DFT results

crystal, symmetry, case, lab value, theory, remark, result
strontium magnesium tantalum oxide Sr3MgTa2O9, "P-3m1, trigonal", -, -, the RPA on formation and cohesion (on r2SCAN's orbitals), -, RPA cohesive energy 6.25 eV atom⁻¹; E_f (RPA) -3.306 eV atom⁻¹
calcium silver zinc phosphide Ca3Ag2Zn2P4, "P-3m1, trigonal", -, -, r2SCAN, -, crystal density 4.40 g/cm³; E_compound − E_competing phases 42 meV atom⁻¹; cohesion energy 3.41 eV atom⁻¹
nickel zinc silicide Ni2ZnSi2, "P-3m1, trigonal", -, -, r2SCAN, -, crystal density 6.36 g/cm³; E_compound − E_competing phases 19 meV atom⁻¹; density of states at the Fermi energy 0.22 per eV per atom
GdGaO3, Pnma, -, -, HSE06, -, theoretical VBM–CBM gap 5.67 eV
orthorhombic S, -, NSP calculation, "S (Fddd): cohesive energy = 277 kJ/mol, or 2.871 eV per atom (atomization enthalpy at 298 K); S (rhombic α, Fddd): density = 2.07 g/cm³ (293 K)", r2SCAN+rVV10, -, crystal density 2.13 g/cm³; cohesion energy 3.05 eV atom⁻¹
NbFe, R-3m, -, -, r2SCAN, -, magnetization M 0.00 Bohr magnetons per atom
RbAlP, P-3m1, (01-14) surface, -, r2SCAN, -, surface formation energy 0.23 J m⁻²
Fe4CoGa, P4/mmm, (110) surface, -, r2SCAN, -, surface formation energy 2.00 J m⁻²
calcium iron iridium oxide Ca2FeIrO6, "P21/c, monoclinic", -, -, r2SCAN+U, -, modulus of elasticity in shear 80 GPa; Young's modulus 208 GPa
SrP3, C2/m, -, -, r2SCAN, -, volume per atom 22.4 Å³ per atom
cesium lithium gallium oxide Cs2Li3GaO4, "Ibam, orthorhombic", (001) face, -, r2SCAN, -, surface formation energy 0.27 J m⁻²
lanthanum aluminum hydride LaAlH6, "R-3m, rhombohedral", -, -, the RPA on a reaction (on r2SCAN's orbitals), -, reaction energy for H2 release in the random phase approximation 0.41 eV per molecule
C6H8O2N3Cl, P21/c, -, -, r2SCAN+D4, -, E_latt 133.1 kJ mol⁻¹
magnesium phosphide MgP2, "Pna21, orthorhombic", (301) face, -, r2SCAN, may be polar, surface formation energy 0.74 J m⁻²
Na3VO4, Pmn21, -, -, HSE06, -, theoretical direct band gap 5.82 eV
Fe3Ni4Al, I4/mmm, (114) surface, -, r2SCAN, -, workfunction 4.87 eV